orthorhombic Ru₂Si (#62), off-center O_Ru, the 4c Ru site whose nearest neighbor is Si at 2.44 Å; RPBE (remark: not checked against measurements); ΔEf relative to the most stable O site (Ru-rich limit set by E_f = 0 for a native defect): 0.56 eV; ΔEf relative to the most stable O site (Si-rich limit set by E_f = 0 for a native defect): 0.14 eV; ΔEf relative to the most stable O site (midpoint chemical potentials): 0.24 eV
rhombohedral calcium disilicide (#166), Ca vacancy next to an interstitial O atom (V_Ca–Oᵢ), in a hole beside the vacant site; PBEsol (remark: not checked against measurements; probably only metastable against splitting into two defects); ΔEf relative to the most stable O site (Ca-rich limit set by E_f = 0 for a native defect): 3.27 eV; ΔEf relative to the most stable O site (Si-rich limit set by E_f = 0 for a native defect): 0.47 eV; ΔEf relative to the most stable O site (midpoint chemical potentials): 1.87 eV
orthorhombic zirconium disilicide (#63), interstitial O atom (Oᵢ); RPBE (remark: not checked against measurements); ΔEf relative to the most stable O site (Si-rich limit set by E_f = 0 for a native defect): 0.63 eV
orthorhombic Al₃Ni (#62), Al vacancy next to an interstitial O atom (V_Al–Oᵢ), vacancy on the 4c Al site; RPBE (remark: not checked against measurements; a lower pair with a displaced host atom isn't counted); ΔEf relative to the most stable O site (Al-rich limit set by E_f = 0 for a native defect): 2.18 eV; ΔEf relative to the most stable O site (Ni-rich limit set by E_f = 0 for a native defect): 0.83 eV; ΔEf relative to the most stable O site (midpoint chemical potentials): 1.11 eV